Formula & Space group & Case & Theory & Remark & Result \\
\hline
gas-phase dissociative ionization e⁻ + ZrMeF3 → ZrF3⁺ + CH3 + 2 e⁻ & - & - & CCSD(T)//ωB97X-D3(BJ) & not checked against measurements & 0 K thermochemical threshold energy 11.08 eV \\
cubic diamond (carbon) & - & Ni substitutional & HSE06 & less sure for a partly filled d or f shell; a charge may not be stable; the host's gap may be too narrow; this method missed its lab check & charge-state transition level (+2/+1) referenced to the VBM 0.29 eV; charge-state transition level (+2/+1) under the CBM 5.00 eV \\
c-boron phosphide & - & substitutional O impurity at the P site, defect charge -1, O in a relaxed off-site position, scattering by free carriers excluded, 1e20 defects per cm³ & PBEsol (partly with r2SCAN force constants) + T-matrix and Boltzmann transport & the same calculation in r2SCAN missed its lab check on dopants that give free carriers; from a small supercell, whose images affect the defect strongly & average defect scattering rate of 1.5 THz phonons from mass contrast alone 0.0087 ns⁻¹; average defect scattering rate of 2 THz phonons from mass contrast alone 0.028 ns⁻¹; average defect scattering rate of 3 THz phonons from mass contrast alone 0.14 ns⁻¹; average defect scattering rate of 4 THz phonons from mass contrast alone 0.47 ns⁻¹; average defect scattering rate of 6 THz phonons from mass contrast alone 3.1 ns⁻¹; average defect scattering rate of 8 THz phonons from mass contrast alone 14 ns⁻¹ \\
pristine am-InGaZnO4 surface & - & surface Zn atom (bonded to 3 O, and to Br of the adsorbate; 1.5 Å below the adsorbate-free surface's top heavy atom; one of 2 alike) beside reacted HBr (split into Br (on Zn) and H (on O)), surface coverage 0.86 nm⁻² & r2SCAN ΔSCF on r2SCAN+rVV10 geometries & its lab check passed, but had no case like this; one small patch, and a learned potential made the glass; other products may be lower & zinc 2p3/2 core-electron binding energy shift (ΔCEBE) from the same level in the substrate 0.32 eV; Zn 2p3/2 initial-state shift vs. the substrate line 0.23 eV; core-hole screening contribution to the Zn 2p3/2 BE shift relative to the substrate signal 0.09 eV \\
N(CH3)2 on RhAl(110) with mixed Al/Rh termination & - & lateral cell area: 1.01 nm² & rev-vdW-DF2 & not checked against measurements; at best metastable in rev-vdW-DF2; a forced packing, past saturation; may be far too high, as forms that rebuild the surface were set aside & Ē_f per adsorbate (θ = 7.9 nm⁻², zero of energy: CH4(g), NH3(g), H2(g)) 3.15 eV \\
amorphous In-Ga-Zn oxide (In:Ga:Zn = 1:3:2) & - & O atom (bonded to 3 Ga and 1 Zn; to 2 Ga and 1 Zn without the defect; 2.76 Å from the defect) at interstitial H (charge -1; as H on metal; nearest metals Zn at 1.7 Å, Zn at 1.7 Å, Zn at 2.4 Å, Zn at 3.1 Å and In at 3.1 Å) & r2SCAN & not checked against measurements; a learned potential made the glass; usually not the lowest form at this charge; without the cell's charged background, about 0.2 eV higher per unit of positive charge; with the core hole its sign may differ & ΔEB(O 1s, initial state) with respect to the pristine-film O average -0.20 eV; O 1s binding energy shift without final-state effects, relative to the same atom in the absence of the defect 0.07 eV \\
nickel monoaluminide & Pm-3m, cubic & Cl at an interstitial site, Cl incorporated from HCl with loss of H2, at its preferred site coordinated to 2 Ni and 2 Al & r2SCAN+rVV10 on rescaled r2SCAN geometries & not checked against measurements; the small cell strains the interstitial, raising its energy & solution energy without ZPE correction 6.60 eV; solution energy including r2SCAN zero-point energy 6.61 eV \\
clean W(110) surface & - & reaction Mo(PhEt)2 → C16H19Mo* + H* (by C-H scission; Mo(PhEt)2 = bis(ethylbenzene)molybdenum) at a full inhibitor layer of trimethoxy(propyl)silane (bound by Si(nPr)(OMe)3 → SiC5H13O2* + CH2O* + ½ H2; 2.0 per nm²), less one molecule per cell,, slab cell with a surface area of 1.48 nm² & r2SCAN+rVV10 & not checked against measurements; the reference layer relaxed to a lower form & ΔE, separated reactants → adsorbed products -2.40 eV \\
Cu vacancy on Al-terminated C2/m CuAl(110) & - & ideally cut from the bulk at the most stable terminating plane, unit-cell β of 125° & PBEsol + transition-state theory with r2SCAN vibrations & the same calculation in r2SCAN missed its lab check on pure metals' adatoms; its lowest form is Al vacancy plus Al on Cu's site; a lower path may exist; a lower form of the defect may exist; may depend on the cell's size; this ideal face wouldn't be stable in equilibrium; the path runs obliquely to this direction & log₁₀(D∥ / cm² s⁻¹) of the defect at 300 °C, parallel to [1-10] -12.4 \\
Si(100)-(2×1), with one OH and one H on each dimer, and every OH on the same side of the row & - & recoil ejection of H from the surface, kick along the outward normal to the H atom, which has 1 H-O bond to the surface and is outermost, 1.18 nm² cell at 0 K & r2SCAN+rVV10 on r2SCAN geometries & the same calculation in r2SCAN missed its lab check on differences between elements' cohesive energies & frozen-geometry removal energy E_rem of neutral H 4.61 eV \\
H⁺ release in aqueous medium ([B(OH)3] + H2O ⇄ [B(OH)4]⁻ + H⁺) & - & - & LC-ωPBE-D3(BJ)/SMD//B3LYP-D4 with no outer waters and a literature proton hydration energy & the same calculation in ωB97M-V/SMD missed its lab check; the method's mean absolute error on like measurements is 4.1 log units & acid dissociation exponent at 25 °C 14.9 \\
sublimation 1/2 Ga2(C4H7O3)2(Me)4(s) → GaC6H13O3(g) (C4H7O3 has SMILES COC(=O)C(C)[O-]) & - & 2 formula units per primitive cell of the P21/c molecular crystal & r2SCAN+rVV10//rev-vdW-DF2 & the same calculation in rev-vdW-DF2 missed its lab check on differences between like compounds & ΔE_sub (static, no vibrations) 139.0 kJ mol⁻¹; sublimation enthalpy ΔH_sub at 298 K 131.7 kJ mol⁻¹ \\
surface-fluorinated bixbyite Y2O3(111) (F coverage: 3.1 atoms/nm²) & - & reaction Y(acac)2* + F* → Y vacancy + YF(acac)2(g) at a top Y atom (originally bonded to 3 O and 3 F), A = 1.94 nm² per surface cell & r2SCAN+rVV10 & not checked against measurements; a state may be metastable & etch product desorption energy 7.02 eV \\
a-InGaZnO (In:Ga:Zn = 1:1:2) & - & O atom (bonded to 1 In, 1 Ga and 1 Zn; 3.12 Å from the defect) at interstitial H (charge +1; as a hydroxyl; nearest metals Zn at 2.3 Å, Ga at 2.4 Å, Ga at 2.7 Å, Zn at 2.9 Å and Zn at 3.1 Å) & r2SCAN & not checked against measurements; a learned potential made the glass; includes a lasting rearrangement of the glass; without the cell's charged background, about 0.2 eV higher per unit of positive charge; with the core hole its sign may differ & ΔEB(O 1s, initial state) with respect to the pristine-film O average -0.11 eV; O 1s binding energy shift without final-state effects, relative to the same atom in the absence of the defect 0.46 eV \\
zinc-blende gallium arsenide & - & substitutional Cd impurity at the Ga site, atoms exchanged with reservoirs of the pure elements & rev-vdW-DF2 with HSE06 band edges & not checked against measurements & formation energy with the Fermi level at midgap 0.96 eV; favoured charge state with the Fermi energy at the middle of the band gap -1 e \\
dissociation of adsorbed NH2NH into adsorbed NH2N and H on Ir(211) & - & - & harmonic transition-state theory on optB88-vdW//rev-vdW-DF2 & the same calculation in rev-vdW-DF2 missed its lab check on barriers & log10 kf(200 °C) in s⁻¹ 2.8; log10 kf(300 °C) in s⁻¹ 4.7; log10 kf(400 °C) in s⁻¹ 6.1; log10 kb (s⁻¹ per site, unit coverages) at 300 °C -1.1 \\